Relaxed structures from a DFT study of these cases:
- tetrakis(dimethylamido)hafnium adsorbed on a full inhibitor layer of (dimethylamino)trimethylsilane (bound by SiMe3(NMe2) → SiC5H14N* + H*; 2.7 per nm²) on bare CoSi2(111), ending in a Si-Co-Si trilayer
- the reaction Hf(NMe2)4 → Hf(NMe2)3* + NMe2* (Hf(NMe2)4 = tetrakis(dimethylamido)hafnium) at a full inhibitor layer of (dimethylamino)trimethylsilane (bound by SiMe3(NMe2) → SiC5H14N* + H*; 2.7 per nm²) on bare CoSi2(111), ending in a Si-Co-Si trilayer
- the reaction Hf(NMe2)4 → C8H23HfN4* + H* (by C-H scission; Hf(NMe2)4 = tetrakis(dimethylamido)hafnium) at a full inhibitor layer of (dimethylamino)trimethylsilane (bound by SiMe3(NMe2) → SiC5H14N* + H*; 2.7 per nm²) on bare CoSi2(111), ending in a Si-Co-Si trilayer
- tetrakis(dimethylamido)hafnium adsorbed on a full inhibitor layer of (dimethylamino)trimethylsilane (bound by SiMe3(NMe2) → SiC5H14N* + H*; 2.7 per nm²), less one molecule per cell, on bare CoSi2(111), ending in a Si-Co-Si trilayer
- the reaction Hf(NMe2)4 → C8H23HfN4* + H* (by C-H scission; Hf(NMe2)4 = tetrakis(dimethylamido)hafnium) at a full inhibitor layer of (dimethylamino)trimethylsilane (bound by SiMe3(NMe2) → SiC5H14N* + H*; 2.7 per nm²), less one molecule per cell, on bare CoSi2(111), ending in a Si-Co-Si trilayer

They can include metastable forms and reference structures, such as a clean host or a free molecule. Learned potentials proposed many of the starting structures, and made any amorphous part.

A slab (C23Co27H69HfN7Si57), relaxed in r2SCAN+rVV10 with the first 27 atoms held:
184
Lattice="11.2586 0 0 -5.6293 9.7502 0 0 0 32.5" pbc="T T F"
Si 0 0 6
Si 3.753 0 6
Si 7.506 0 6
Si -1.876 3.25 6
Si 1.876 3.25 6
Si 5.629 3.25 6
Si -3.753 6.5 6
Si 0 6.5 6
Si 3.753 6.5 6
Co 0 2.167 6.766
Co 3.753 2.167 6.766
Co 7.506 2.167 6.766
Co -1.876 5.417 6.766
Co 1.876 5.417 6.766
Co 5.629 5.417 6.766
Co -3.753 8.667 6.766
Co 0 8.667 6.766
Co 3.753 8.667 6.766
Si 1.876 1.083 7.532
Si 5.629 1.083 7.532
Si 9.382 1.083 7.532
Si 0 4.333 7.532
Si 3.753 4.333 7.532
Si 7.506 4.333 7.532
Si -1.876 7.583 7.532
Si 1.876 7.583 7.532
Si 5.629 7.583 7.532
Si -0.002 2.168 9.033
Si 3.749 2.18 9.042
Si 7.518 2.164 9.039
Si -1.853 5.406 9.039
Si 1.882 5.415 9.046
Si -3.751 8.678 9.046
Si 0.014 8.666 9.045
Si 3.741 8.661 9.026
Si 5.628 5.428 9.051
Co 5.636 1.097 9.84
Co 9.385 1.066 9.825
Co 0.016 4.33 9.849
Co 7.523 4.334 9.833
Co -1.86 7.568 9.843
Co 1.874 7.575 9.847
Co 5.623 7.604 9.833
Co 1.878 1.101 9.859
Co 3.758 4.335 9.867
Si 3.764 0.003 10.526
Si 7.5 6.5 10.549
Si 0.005 0.015 10.645
Si -1.863 3.24 10.593
Si 5.634 3.259 10.597
Si 3.75 6.498 10.626
Si 1.881 9.742 10.62
Si 1.889 3.264 10.661
Si 0.015 6.482 10.653
Si 5.632 1.102 12.142
Si 9.368 1.089 12.089
Si 0.016 4.327 12.144
Si 7.539 4.322 12.125
Si -1.858 7.525 12.136
Si 1.854 7.538 12.142
Si 5.619 7.634 12.101
Si 1.888 1.128 12.16
Si 3.706 4.361 12.202
Co -3.759 6.514 12.814
Co -1.874 9.706 12.772
Co -1.852 3.246 12.87
Co 5.631 3.261 12.878
Co 3.767 6.548 12.937
Co 1.879 9.732 12.916
Co -0.007 0.037 12.967
Co 1.872 3.287 13.012
Co -0.015 6.452 13.02
Si 5.645 5.428 13.401
Si -3.773 8.677 13.445
Si 0.005 8.665 13.441
Si 7.524 2.155 13.527
Si -0.017 2.175 13.566
Si 3.763 8.717 13.57
Si 3.777 2.138 13.666
Si -1.935 5.372 13.721
Si 1.958 5.469 13.812
H 1.331 2.971 14.446
H 3.706 7.232 14.381
H -0.497 6.198 14.453
H 4.556 0.711 15.543
C 3.769 1.479 15.529
H 7.843 4.526 15.505
C -2.715 5.38 15.538
H 2.808 0.96 15.579
H -3.312 6.288 15.596
H 4.732 5.752 15.713
C 2.048 5.583 15.797
H -0.5 3.899 15.889
H 5.609 3.463 16.006
H 0.687 9.022 16.034
H 2.359 4.575 16.102
H 1.01 5.731 16.107
H 8.924 0.216 16.296
N 2.912 6.575 16.392
N 3.912 2.385 16.642
C 4.252 6.095 16.645
H 0.846 2.072 16.693
N -1.818 5.332 16.667
H 5.979 1.951 16.844
C 5.285 2.808 16.828
C -1.112 4.074 16.784
H -0.02 7.582 16.778
H -1.788 3.207 16.871
H -2.348 8.312 16.935
C 0.661 8.419 16.946
H 4.879 6.891 17.055
H -4.017 7.751 17.067
H 4.594 9.104 17.113
H 1.304 0.458 17.226
C 3.54 9.382 17.188
H 4.256 5.247 17.339
Si 2.395 7.916 17.395
C 1.259 1.504 17.531
H -0.444 4.088 17.648
C -3.059 7.804 17.592
H 0.246 9.044 17.744
H 5.397 3.353 17.766
H 9.071 0.28 18.066
Si 2.913 2.181 18.062
Si -2.447 6.113 18.101
H 6.495 5.23 18.171
H 2.126 4.54 18.331
H 0.548 1.578 18.359
H -3.209 8.432 18.472
C 7.379 5.125 18.803
H 4.117 0.134 18.881
C 2.653 3.809 18.946
H 7.625 4.061 18.859
H 7.271 1.415 19.123
H -0.28 6.857 19.078
C 2.476 7.409 19.197
C 3.756 1.067 19.316
H 9.625 2.317 19.297
H 3.591 4.264 19.278
C -1.117 6.24 19.403
H 1.88 6.522 19.415
H 3.503 7.199 19.508
H 5.809 7.543 19.594
H 5.668 9.305 19.632
H -0.725 5.264 19.701
H 4.614 1.586 19.753
H 2.052 3.628 19.843
H 7.112 5.458 19.81
H 2.104 8.222 19.829
H 3.079 0.817 20.138
C 7.277 1.365 20.224
C 5.934 8.432 20.233
H -1.542 6.703 20.3
C 9.509 2.231 20.389
H 6.613 0.552 20.524
H -4.252 8.5 20.478
H 6.839 2.311 20.586
N 8.606 1.157 20.75
H -0.754 2.061 20.815
H 9.157 3.207 20.759
N 5.126 8.364 21.423
H 5.282 6.269 21.729
H 2.56 6.568 21.994
H 0.819 6.857 21.991
Hf 3.622 9.536 22.111
C 5.459 7.223 22.251
C 1.749 7.045 22.549
H 6.514 7.238 22.566
N 1.997 8.461 22.704
H -0.031 9.015 22.947
H 4.847 7.209 23.163
H 8.399 2.282 23.529
H 1.656 6.538 23.522
C 0.942 9.112 23.453
H 6.774 0.433 23.564
N 9.989 0.913 23.649
H -5.145 9.566 23.994
C 9.285 2.079 24.139
H -1.341 2.979 24.102
H 0.632 1.549 24.326
C -0.048 0.684 24.389
H 0.831 8.692 24.463
H 8.954 1.958 25.182
H -0.241 0.505 25.458

A slab (C23Co27H69HfN7Si57), relaxed in r2SCAN+rVV10 with the first 27 atoms held:
184
Lattice="11.2586 0 0 -5.6293 9.7502 0 0 0 32.5" pbc="T T F"
Si 0 0 6
Si 3.753 0 6
Si 7.506 0 6
Si -1.876 3.25 6
Si 1.876 3.25 6
Si 5.629 3.25 6
Si -3.753 6.5 6
Si 0 6.5 6
Si 3.753 6.5 6
Co 0 2.167 6.766
Co 3.753 2.167 6.766
Co 7.506 2.167 6.766
Co -1.876 5.417 6.766
Co 1.876 5.417 6.766
Co 5.629 5.417 6.766
Co -3.753 8.667 6.766
Co 0 8.667 6.766
Co 3.753 8.667 6.766
Si 1.876 1.083 7.532
Si 5.629 1.083 7.532
Si 9.382 1.083 7.532
Si 0 4.333 7.532
Si 3.753 4.333 7.532
Si 7.506 4.333 7.532
Si -1.876 7.583 7.532
Si 1.876 7.583 7.532
Si 5.629 7.583 7.532
Si -0.003 2.168 9.032
Si 3.75 2.18 9.042
Si 7.52 2.164 9.038
Si -1.853 5.405 9.039
Si 1.882 5.415 9.043
Si -3.751 8.678 9.045
Si 0.015 8.664 9.044
Si 3.74 8.66 9.025
Si 5.627 5.428 9.05
Co 5.638 1.096 9.839
Co 9.387 1.065 9.825
Co 0.016 4.33 9.847
Co 7.523 4.333 9.832
Co -1.861 7.567 9.844
Co 1.874 7.574 9.846
Co 5.623 7.604 9.833
Co 1.879 1.101 9.861
Co 3.757 4.335 9.869
Si 3.765 0.003 10.522
Si 7.499 6.498 10.548
Si 0.006 0.016 10.645
Si -1.863 3.239 10.594
Si 5.634 3.258 10.592
Si 3.751 6.499 10.626
Si 1.883 9.741 10.621
Si 1.886 3.266 10.664
Si 0.016 6.481 10.653
Si 5.635 1.101 12.142
Si 9.368 1.089 12.089
Si 0.013 4.325 12.139
Si 7.541 4.322 12.125
Si -1.856 7.522 12.138
Si 1.855 7.537 12.142
Si 5.618 7.634 12.099
Si 1.887 1.133 12.164
Si 3.703 4.36 12.205
Co -3.76 6.516 12.813
Co -1.874 9.707 12.768
Co -1.853 3.245 12.872
Co 5.633 3.26 12.871
Co 3.769 6.55 12.937
Co 1.879 9.731 12.915
Co -0.007 0.037 12.968
Co 1.866 3.292 13.015
Co -0.011 6.45 13.019
Si 5.643 5.426 13.401
Si -3.774 8.679 13.442
Si 0.005 8.664 13.438
Si 7.525 2.155 13.53
Si -0.021 2.175 13.573
Si 3.763 8.716 13.568
Si 3.777 2.141 13.666
Si -1.934 5.372 13.716
Si 1.961 5.471 13.816
H 1.315 2.976 14.448
H 3.709 7.229 14.384
H -0.489 6.189 14.452
H 4.548 0.712 15.543
C 3.766 1.487 15.531
H 7.859 4.527 15.515
C -2.717 5.396 15.53
H 2.801 0.974 15.578
H -3.334 6.292 15.576
H 4.756 5.724 15.729
C 2.051 5.591 15.8
H -0.493 3.949 15.886
H 5.623 3.448 16.022
H 0.764 9.056 16.019
H 2.335 4.578 16.113
H 1.017 5.768 16.105
H 8.954 0.239 16.338
N 2.935 6.568 16.391
H 0.853 2.137 16.71
N 3.915 2.385 16.651
N -1.811 5.386 16.654
C 4.261 6.057 16.658
C 5.292 2.795 16.841
C -1.088 4.139 16.788
H 0.016 7.637 16.765
H 5.977 1.93 16.854
H -1.754 3.267 16.908
H -2.352 8.382 16.898
C 0.717 8.458 16.934
H -4.016 7.794 16.983
H 4.65 9.04 16.994
H 4.892 6.832 17.101
H 1.265 0.496 17.193
C 3.62 9.353 17.179
H 4.236 5.195 17.332
Si 2.438 7.917 17.394
C 1.251 1.533 17.53
C -3.075 7.863 17.535
H -0.405 4.181 17.639
H 0.312 9.097 17.726
H 5.41 3.335 17.782
H 9.257 0.212 18.09
Si 2.918 2.169 18.072
H 6.498 5.288 18.147
Si -2.45 6.187 18.073
H 0.542 1.603 18.36
H 2.139 4.521 18.369
H -3.26 8.489 18.409
H 7.617 1.613 18.844
H 7.638 4.14 18.849
C 7.382 5.2 18.783
H 4.105 0.098 18.861
C 2.663 3.784 18.979
H -0.3 6.982 19.049
C 2.489 7.388 19.191
C 3.754 1.028 19.311
H -1.438 2.616 19.338
H 3.596 4.237 19.325
C -1.126 6.352 19.378
H 1.87 6.512 19.386
H 3.507 7.15 19.512
H 5.778 7.632 19.552
H 5.631 9.394 19.557
H -0.716 5.386 19.685
H 4.615 1.531 19.757
H 7.108 5.539 19.786
H 2.128 8.194 19.838
C 7.485 1.468 19.928
H 2.053 3.591 19.869
H 6.853 0.587 20.066
H 3.071 0.77 20.126
C 5.894 8.534 20.175
H 6.926 2.343 20.301
H -1.563 6.814 20.269
C 9.614 2.453 20.407
H -4.293 8.605 20.428
N 8.752 1.306 20.606
H 9.17 3.381 20.799
H -0.681 2.312 20.909
N 5.077 8.485 21.359
H 5.238 6.399 21.713
H 0.771 6.956 21.861
Hf 3.559 9.657 22.027
H -0.106 9.282 22.114
C 5.413 7.365 22.213
H 2.451 6.632 22.303
H 6.468 7.389 22.527
N 1.874 8.635 22.511
C 1.572 7.224 22.567
H 6.604 0.776 22.752
H 0.595 1.036 22.848
C 0.722 9.459 22.818
H 4.806 7.372 23.127
H 1.242 6.918 23.571
N 9.926 0.875 23.669
C 0.033 1.35 23.733
H 0.085 2.449 23.792
H 0.341 9.277 23.834
H 0.56 0.954 24.615
H 8.161 0.851 24.808
C 9.186 1.225 24.862
H 9.14 2.315 25.012
H 9.646 0.795 25.765

A slab (C18Co27H54HfN6Si56), relaxed in r2SCAN+rVV10 with the first 27 atoms held:
162
Lattice="11.2586 0 0 -5.6293 9.7502 0 0 0 35" pbc="T T F"
Si 0 0 6
Si 3.753 0 6
Si 7.506 0 6
Si -1.876 3.25 6
Si 1.876 3.25 6
Si 5.629 3.25 6
Si -3.753 6.5 6
Si 0 6.5 6
Si 3.753 6.5 6
Co 0 2.167 6.766
Co 3.753 2.167 6.766
Co 7.506 2.167 6.766
Co -1.876 5.417 6.766
Co 1.876 5.417 6.766
Co 5.629 5.417 6.766
Co -3.753 8.667 6.766
Co 0 8.667 6.766
Co 3.753 8.667 6.766
Si 1.876 1.083 7.532
Si 5.629 1.083 7.532
Si 9.382 1.083 7.532
Si 0 4.333 7.532
Si 3.753 4.333 7.532
Si 7.506 4.333 7.532
Si -1.876 7.583 7.532
Si 1.876 7.583 7.532
Si 5.629 7.583 7.532
Si -0.007 2.166 9.031
Si 3.747 2.174 9.044
Si 7.515 2.171 9.037
Si -1.865 5.402 9.037
Si 1.887 5.414 9.049
Si 5.634 5.42 9.045
Si -3.773 8.669 9.04
Si 0.008 8.665 9.047
Si 3.756 8.672 9.031
Co 1.864 1.087 9.837
Co 5.637 1.086 9.845
Co 9.38 1.084 9.84
Co 0.014 4.324 9.847
Co 7.525 4.334 9.836
Co -1.883 7.574 9.824
Co 5.617 7.587 9.844
Co 3.76 4.335 9.872
Co 1.889 7.584 9.86
Si 3.748 0 10.545
Si 7.514 0.003 10.633
Si 11.252 0.001 10.644
Si -1.861 3.248 10.64
Si 1.89 3.249 10.642
Si 5.639 3.257 10.59
Si 0.004 6.493 10.554
Si 7.496 6.498 10.615
Si 3.753 6.491 10.659
Si 1.864 1.073 12.122
Si 5.629 1.102 12.145
Si 9.376 1.102 12.108
Si 0.044 4.313 12.149
Si 7.539 4.331 12.114
Si -1.895 7.57 12.106
Si 5.619 7.599 12.12
Si 3.713 4.342 12.212
Si 1.893 7.578 12.159
Co -0.01 6.497 12.822
Co -1.891 9.734 12.805
Co 7.511 0.007 12.945
Co 5.645 3.274 12.859
Co 7.498 6.509 12.92
Co 11.244 0.007 12.96
Co 1.889 3.202 12.974
Co -1.839 3.255 12.954
Co 3.747 6.508 13.011
Si 7.52 2.196 13.545
Si -1.896 5.421 13.514
Si 5.659 5.43 13.493
Si -3.766 8.666 13.523
Si -0.014 8.668 13.451
Si -0.009 2.141 13.598
Si 3.763 8.697 13.573
Si 3.806 2.141 13.652
Si 1.825 5.421 13.706
H 1.445 2.776 14.404
H 3.777 7.172 14.434
H 5.166 1.228 15.507
C 4.155 1.664 15.566
H 0.68 4.421 15.634
H 5.094 4.247 15.653
C 1.491 5.152 15.66
H -1.762 7.516 15.684
H 3.449 0.855 15.764
H 2.417 4.618 15.934
H 8.575 0.647 15.997
H 2.278 7.91 16.014
H -1.583 4.505 16.262
H 5.051 8.494 16.443
N 4.051 2.671 16.573
H 6.109 3.169 16.598
C 5.115 3.639 16.578
N 1.192 6.179 16.598
H -0.766 8.682 16.558
C -1.362 7.772 16.668
H -4.474 8.301 16.717
H 1.405 0.842 16.814
H 10.082 1.061 16.824
H 8.733 2.202 16.832
H 0.86 2.52 16.75
H 5.722 6.894 16.8
C 2.239 7.155 16.813
C 8.99 1.134 16.894
H 3.22 6.665 16.858
C 5.79 7.966 17.052
C -1.311 4.782 17.284
H -2.211 8.003 17.318
H 6.535 0.211 17.391
C 1.357 1.778 17.377
H 5.02 4.318 17.427
Si -0.352 6.376 17.394
H -0.763 3.947 17.727
H -2.245 4.899 17.845
H 2.086 7.684 17.755
Si 3.022 2.368 17.962
N 8.494 0.53 18.113
C 7.066 0.665 18.243
H 0.734 1.597 18.261
H 6.761 1.723 18.279
H 2.447 4.771 18.358
H 4.086 0.177 18.485
N 5.574 8.204 18.461
C 2.861 3.944 18.943
C 3.753 1.041 19.065
H 6.563 6.438 19.078
H -3.68 7.893 19.099
H 6.711 0.181 19.156
C -0.044 6.759 19.201
C 6.557 7.522 19.277
H 3.816 4.261 19.368
H 0.582 7.639 19.364
Hf 4.203 9.424 19.36
H 4.609 1.412 19.633
H 9.402 2.74 19.676
H 0.434 5.913 19.701
H -1.002 6.943 19.696
H 3.004 0.691 19.78
H 2.185 3.767 19.785
H -0.224 3.291 20.091
H 3.953 6.434 20.259
H 6.342 7.649 20.344
N -0.602 1.231 20.416
C -1.039 2.609 20.388
N 3.197 8.325 20.743
H 2.345 6.405 20.989
C 3.321 6.909 21.011
H 1.337 1.672 21.15
H 0.803 0.004 21.395
C 0.461 1.044 21.378
H -1.389 2.946 21.377
H 7.949 0.317 21.529
H 1.329 8.607 21.701
C 2.361 8.99 21.721
H 3.762 6.719 22.002
H 0.139 1.302 22.399
H 2.741 8.855 22.745

A slab (C18Co27H54HfN6Si56), relaxed in r2SCAN+rVV10 with the first 27 atoms held:
162
Lattice="11.2586 0 0 -5.6293 9.7502 0 0 0 35" pbc="T T F"
Si 0 0 6
Si 3.753 0 6
Si 7.506 0 6
Si -1.876 3.25 6
Si 1.876 3.25 6
Si 5.629 3.25 6
Si -3.753 6.5 6
Si 0 6.5 6
Si 3.753 6.5 6
Co 0 2.167 6.766
Co 3.753 2.167 6.766
Co 7.506 2.167 6.766
Co -1.876 5.417 6.766
Co 1.876 5.417 6.766
Co 5.629 5.417 6.766
Co -3.753 8.667 6.766
Co 0 8.667 6.766
Co 3.753 8.667 6.766
Si 1.876 1.083 7.532
Si 5.629 1.083 7.532
Si 9.382 1.083 7.532
Si 0 4.333 7.532
Si 3.753 4.333 7.532
Si 7.506 4.333 7.532
Si -1.876 7.583 7.532
Si 1.876 7.583 7.532
Si 5.629 7.583 7.532
Si -0.007 2.165 9.031
Si 3.747 2.173 9.044
Si 7.515 2.171 9.037
Si -1.866 5.402 9.037
Si 1.886 5.414 9.049
Si 5.634 5.421 9.045
Si -3.772 8.668 9.04
Si 0.008 8.665 9.047
Si 3.756 8.672 9.031
Co 1.864 1.086 9.838
Co 5.636 1.085 9.845
Co 9.38 1.084 9.84
Co 0.014 4.324 9.846
Co 7.525 4.334 9.836
Co -1.883 7.573 9.825
Co 5.618 7.588 9.844
Co 3.76 4.335 9.872
Co 1.888 7.583 9.86
Si 3.748 0 10.547
Si 7.513 0.003 10.633
Si 11.253 0.002 10.644
Si -1.861 3.248 10.639
Si 1.89 3.249 10.641
Si 5.639 3.256 10.589
Si 0.004 6.493 10.554
Si 7.495 6.499 10.614
Si 3.753 6.492 10.657
Si 1.864 1.073 12.123
Si 5.629 1.101 12.147
Si 9.375 1.103 12.108
Si 0.043 4.313 12.147
Si 7.538 4.332 12.114
Si -1.896 7.571 12.108
Si 5.618 7.6 12.12
Si 3.713 4.342 12.211
Si 1.891 7.578 12.159
Co -0.013 6.497 12.822
Co -1.892 9.734 12.808
Co 7.511 0.007 12.944
Co 5.645 3.273 12.857
Co 7.497 6.509 12.921
Co 11.243 0.009 12.959
Co 1.888 3.204 12.974
Co -1.841 3.257 12.954
Co 3.746 6.509 13.007
Si 7.52 2.196 13.545
Si -1.9 5.42 13.515
Si 5.657 5.43 13.491
Si -3.767 8.666 13.525
Si -0.014 8.666 13.455
Si -0.01 2.143 13.596
Si 3.763 8.697 13.571
Si 3.804 2.142 13.652
Si 1.826 5.422 13.702
H 1.445 2.779 14.404
H 3.775 7.171 14.43
H 5.154 1.233 15.517
C 4.142 1.667 15.568
H 5.065 4.251 15.642
H 0.671 4.432 15.63
C 1.484 5.16 15.656
H -1.776 7.527 15.688
H 3.437 0.857 15.765
H 2.408 4.624 15.935
H 8.538 0.685 16.005
H 2.271 7.923 16.003
H -1.584 4.511 16.264
H 5.056 8.51 16.417
N 4.03 2.677 16.572
H 6.082 3.191 16.602
C 5.085 3.653 16.573
N 1.185 6.193 16.587
H -0.778 8.696 16.559
H 0.838 2.53 16.745
C -1.37 7.783 16.67
H -4.474 8.306 16.712
H 1.378 0.851 16.809
H 10.054 1.081 16.825
H 3.214 6.675 16.841
H 5.714 6.905 16.78
C 2.234 7.167 16.801
C 8.963 1.161 16.903
H 8.713 2.231 16.855
C 5.784 7.976 17.034
C -1.317 4.795 17.285
H -2.216 8.008 17.326
H 6.512 0.231 17.403
C 1.333 1.787 17.372
H 4.981 4.34 17.414
Si -0.356 6.387 17.389
H -0.773 3.962 17.738
H 2.085 7.695 17.745
H -2.253 4.918 17.84
Si 2.999 2.371 17.959
N 8.473 0.546 18.12
C 7.046 0.68 18.256
H 0.708 1.608 18.256
H 6.739 1.737 18.3
H 2.439 4.778 18.356
N 5.552 8.214 18.44
H 4.067 0.181 18.479
C 2.839 3.946 18.942
C 3.729 1.042 19.059
H 6.512 6.439 19.077
H -3.713 7.883 19.105
H 6.694 0.189 19.166
C -0.04 6.767 19.196
C 6.517 7.524 19.27
H 3.792 4.254 19.378
H 0.6 7.637 19.36
Hf 4.191 9.435 19.351
H 4.58 1.415 19.632
H 9.366 2.734 19.7
H 0.429 5.913 19.691
H -0.993 6.962 19.698
H 2.977 0.686 19.77
H 2.152 3.773 19.776
H -0.267 3.309 20.109
H 3.932 6.441 20.212
H 6.289 7.658 20.335
N -0.602 1.237 20.407
C -1.066 2.608 20.403
N 3.186 8.327 20.727
H 2.338 6.405 20.971
C 3.314 6.909 20.98
H 1.339 1.719 21.107
H 0.856 0.034 21.336
C 0.485 1.064 21.343
H -1.412 2.924 21.4
H 7.946 0.311 21.54
H 1.324 8.601 21.699
C 2.357 8.982 21.72
H 3.773 6.708 21.962
H 0.179 1.298 22.375
H 2.743 8.832 22.739

A slab (C18Co27H54HfN6Si56), relaxed in r2SCAN+rVV10 with the first 27 atoms held:
162
Lattice="11.2586 0 0 -5.6293 9.7502 0 0 0 35" pbc="T T F"
Si 0 0 6
Si 3.753 0 6
Si 7.506 0 6
Si -1.876 3.25 6
Si 1.876 3.25 6
Si 5.629 3.25 6
Si -3.753 6.5 6
Si 0 6.5 6
Si 3.753 6.5 6
Co 0 2.167 6.766
Co 3.753 2.167 6.766
Co 7.506 2.167 6.766
Co -1.876 5.417 6.766
Co 1.876 5.417 6.766
Co 5.629 5.417 6.766
Co -3.753 8.667 6.766
Co 0 8.667 6.766
Co 3.753 8.667 6.766
Si 1.876 1.083 7.532
Si 5.629 1.083 7.532
Si 9.382 1.083 7.532
Si 0 4.333 7.532
Si 3.753 4.333 7.532
Si 7.506 4.333 7.532
Si -1.876 7.583 7.532
Si 1.876 7.583 7.532
Si 5.629 7.583 7.532
Si 0.004 2.149 9.046
Si 7.538 2.133 9.007
Si -1.836 5.388 9.007
Si 0.031 8.667 9.012
Si 3.775 8.677 9.05
Si 3.691 2.188 9.052
Si 1.905 5.405 9.056
Si 5.58 5.449 9.052
Si -3.79 8.697 9.055
Co 7.528 4.32 9.734
Co 5.622 1.077 9.762
Co 9.384 1.085 9.849
Co 0.012 4.311 9.828
Co -1.84 7.567 9.813
Co 1.893 7.603 9.828
Co 1.861 1.073 10.04
Co 3.757 4.33 10.019
Co 5.633 7.599 10.034
Si 5.691 3.22 10.345
Si -3.704 6.457 10.342
Si 0.043 6.479 10.449
Si -1.834 9.731 10.424
Si 7.478 0.031 10.603
Si 9.359 3.26 10.593
Si 1.808 3.282 10.723
Si 3.667 6.542 10.717
Si 11.173 0.061 10.766
Si 5.419 1.212 12.029
Si 7.337 4.427 11.98
Si 9.203 1.2 12.128
Si -0.173 4.437 12.12
Si -2.166 7.749 12.105
Si 1.685 7.71 12.125
Si 3.37 4.504 12.331
Si 5.293 7.84 12.317
Si 1.548 1.251 12.356
Co 5.35 3.427 12.527
Co 7.183 6.658 12.513
Co 3.455 0.164 12.647
Co -0.286 6.672 12.653
Co 7.277 0.155 12.9
Co 9.157 3.392 12.894
Co 1.604 3.394 13.084
Co 3.457 6.666 13.081
Co 10.985 0.159 13.234
Si 5.401 5.529 13.203
Si -2.176 5.568 13.309
Si -0.271 8.86 13.292
Si 7.19 2.352 13.369
Si 3.627 2.311 13.624
Si -0.274 2.33 13.697
Si 1.475 5.629 13.738
Si -3.981 8.726 13.65
Si 3.457 8.854 13.733
H 1.124 3.069 14.531
H 3.461 7.238 14.542
H 8.709 1.743 15.235
H 5.223 4.776 15.277
H -0.045 8.157 15.254
H 4.856 1.261 15.435
H 3.473 4.636 15.384
H 7.451 6.134 15.353
H -1.886 7.502 15.444
H 1.679 8.078 15.428
N -3.851 8.265 15.447
C 4.074 2.032 15.497
H -0.009 4.862 15.475
H 5.825 6.851 15.479
C 0.906 5.466 15.602
C 6.86 6.943 15.803
H -2.011 9.246 15.81
H 3.178 1.54 15.907
C 4.385 4.464 15.955
C 0.763 7.9 15.996
C -2.476 8.275 15.955
H 9.192 3.198 16.089
H 1.644 4.791 16.052
C 8.875 2.152 16.228
Hf 11.234 0.022 16.252
N 4.523 3.111 16.383
N 0.652 6.587 16.503
H 7.906 2.184 16.728
H 3.048 8.824 16.723
H 0.674 2.88 16.804
H 4.402 5.165 16.798
H 0.686 8.639 16.79
N 9.816 1.339 16.94
H 6.888 6.827 16.886
H 7.247 4.292 17.016
H -2.467 8.024 17.017
H 6.606 0.854 17.108
H 3.222 7.118 17.157
N 1.384 0.987 17.354
H 2.342 2.865 17.392
C 1.348 2.423 17.528
C 3.481 8.143 17.456
N 4.911 8.342 17.547
H -1.038 4.179 17.625
H -2.077 5.589 17.756
H 5.097 0.423 17.898
C 5.944 1.106 17.935
Si 5.374 2.872 17.885
C 6.784 4.094 17.983
C -1.207 5.091 18.194
Si 0.266 6.22 18.164
H 3.228 0.682 18.342
H 2.304 4.798 18.321
H -3.487 9.046 18.348
C 2.176 0.382 18.397
C 9.66 1.455 18.381
H 6.449 5.043 18.403
H 2.986 8.342 18.421
H 1.001 2.692 18.538
H 7.566 3.71 18.642
H 8.704 1.024 18.711
H 9.673 2.498 18.716
H 5.079 6.612 18.733
C 5.406 7.662 18.716
H 6.495 7.665 18.779
H -1.052 8.263 18.793
H 6.476 0.918 18.87
H 10.459 0.926 18.904
C 1.737 5.43 19.005
H -1.466 4.804 19.216
C -0.171 7.734 19.158
H 0.648 8.448 19.239
H 1.808 0.677 19.393
H 2.416 6.198 19.381
C 4.392 3.196 19.452
H 4.125 4.249 19.55
H 3.481 2.609 19.561
H 5.018 8.124 19.64
H 1.438 4.805 19.851
H -0.399 7.384 20.17
H 5.049 2.954 20.295
